Calculated properties

## Nb5Pd (Cmmm, No. 65), under biaxial strain of -1% in the (010) plane
r2SCAN meta-GGA results
maximum first-shell Nb–neighbour separation r_max: 3.314 Å
relative change in the (010) interplanar spacing: 1.034 %